Within B3LYP-D4/C-PCM with 12 explicit outer waters, the [B(OH)3] species in an aqueous medium (trigonal planar, singlet) is found to have a mean B–O(hydroxo) distance of 1.372 Å, an average hydrogen-bond number ⟨NHB⟩ (donor: solute, acceptor: outer waters) of 3 and an average number of solute–outer water hydrogen bonds with the solute as acceptor of 3.